AgCu2Sn intermetallic in Pmmn
functional: DFT (PBE)
volume: 16.3 Å³ per atom

lead tin titanium oxide Pb2SnTiO6 in P4mm
functional: HSEsol
theoretical smallest direct gap: 3.189 eV

titanium zinc tin nitride Ti4ZnSnN2 in P-6m2, -0.5% (0001) biaxial strain
functional: DFT-LDA
volume: 13.0 Å³ per atom

La3Sc3Tl2C2 in P-4m2
functional: DFT (PBEsol)
volume: 22.7 Å³ per atom

TaMoS4 in R3m
functional: PBE+D3(BJ)
volume: 17.8 Å³ per atom

indium scandium aluminum nitride InScAlN3 in P3m1, using the InGaAlN3 cell parameters
functional: DFT (PBE)
hole mass (harmonic mean over directions): 0.616 m_e

chromium nickel telluride Cr5NiTe6 in P-3m1
functional: PET-OMat-S (machine-learned potential)
formation energy: -0.07 eV per atom

platinum tin silicide Pt2SnSi in Pmc21
functional: DFT (PBEsol)
volume: 17.4 Å³ per atom

tantalum niobium phosphide TaNbP2 in Imm2
functional: PET-OMat-S (machine-learned potential)
formation energy: -0.95 eV per atom

YGa2N3 in P21/m
functional: hybrid DFT (HSE06)
theoretical band gap: 2.18 eV

Pt2Cu3 intermetallic in R-3m
functional: optB88-vdW
density of states within about 0.2 eV of the Fermi level: 0.475 states/eV per atom

SrCaAsI in Pmm2
functional: LAK
volume: 45.3 Å³ per atom

Hf3Sn2Se6Te4 in P3m1, using the Hf3Ti2Se6Te4 cell parameters
functional: PBE+D3(BJ)
mean distance to the nearest neighbour: 2.738 Å
mean distance from the Sn site to its 6 nearest neighbours: 2.846 Å

CuZn2InSe4 in I-42m, at 0.5 GPa
functional: DFT (PBEsol)
remark: doubtful: the gap is so narrow that the bands may be crossed or inverted
theoretical smallest direct gap: 0.127 eV

gallium aluminum nitride GaAl2N3 in Immm, [100] axis strained by +1.6%, remaining dimensions unchanged
functional: DFT-LDA
electron effective mass: 0.37 electron masses

As2AlB3N6 in P3m1
functional: GFN1-xTB (tight binding)
volume: 10.8 Å³ per atom

LuYCo4 intermetallic in F-43m, under uniaxial strain of -2% in the [110] direction
functional: PET-OMat-S (machine-learned potential)
volume: 14.9 Å³ per atom

W2S3Se, nanosheet, uniaxial strain of +1% in the sheet plane, transverse to the shortest primitive vector, no Poisson relaxation
functional: optB88-vdW
remark: doubtful
ionization energy: 5.56 eV

ScAlIn2N4 in P2/m, +1% biaxial strain in the (001) plane
functional: DFT (PBE)
longest distance from In to its first shell of neighbours: 2.398 Å
strain normal to the (001) plane: -0.523 %

Li2PdP2O7 in Imma, +2.25% uniaxial strain along [100]
functional: HSE06@PBE
theoretical smallest direct gap: 2.836 eV

TiNbCN in P3m1
functional: DFT (PBEsol)
density of states within about 0.2 eV of the Fermi level: 0.733 states/eV per atom
mean Fermi velocity: 2.476 10⁵ m/s
Drude plasma energy (mean over directions): 3.789 eV
Drude plasma energy (in the basal plane): 4.102 eV
Drude plasma energy (along c): 3.070 eV
resistivity times mean free path, ρλ (mean over directions): 10.15 10⁻¹⁶ Ω m²

Mg6S4TeSe in P3, -1.2% (0001) biaxial strain
functional: DFT (PBEsol)
electron effective mass: 0.23 electron masses

ZnSnPAs in I212121
functional: DFT (PBEsol)
remark: doubtful: it includes the strain energy of another functional's geometry
formation energy: -0.11 eV per atom

magnesium cadmium zinc oxide MgCdZn2O4 in P3m1, +0.75% (0001) biaxial strain
functional: MACE-MPA-0 (machine-learned potential)
volume: 13.5 Å³ per atom

GaAlTe3 in C2/m
functional: SevenNet-0 (machine-learned potential)
shear modulus (Hill average): 11.00 GPa
Young's modulus (Hill average): 29.84 GPa

cesium sodium cobalt oxide CsNa7Co2O6 in C2/m
functional: PBE+U
largest spin moment on one atom: 2.560 μB

potassium sodium manganese oxide KNa4MnO4 in Pmn21
functional: DFT (r2SCAN)
magnetic moment: 0.40 μB per atom

Ti6Ni7Ga16 intermetallic in Fm-3m, at 3 gigapascals
functional: DFT (PBEsol)
volume: 13.6 Å³ per atom

Ge2Si3 in C2/m, -2.4% (001) biaxial strain
functional: GFN1-xTB (tight binding)
remark: doubtful: so small a gap may close between the k-points
theoretical band gap: 0.03 eV

FeCo2Ni intermetallic in P4/mmm
functional: EAM (force field)
elastic constant C44: 104.9 GPa
Poisson's ratio (Hill average): 0.342
longitudinal speed of sound in a polycrystal: 5.251 km/s
transverse speed of sound in a polycrystal: 2.576 km/s
elastic Debye temperature: 384.9 K

1T-titanium diselenide, -3.6% (0001) biaxial strain
functional: r2SCAN+rVV10
remark: without LO-TO splitting
highest zone-center phonon: 331 cm⁻¹

zinc copper oxide ZnCu2O3, nanosheet
functional: DFT (PBE)
density of states within about 0.2 eV of the Fermi level: 0.341 states/eV per atom